First-principles data

DFT-r2SCAN predicts that Y2CuAl3 (P6_3/mmc) has a heat of formation of -0.51 eV/atom.
PET-OMat-S (machine-learned potential) predicts that the (0 0 1) surface plane of AgAuTe (C2/m) (22.2 Å thin film) has a surface formation energy of 0.20 J/m^2.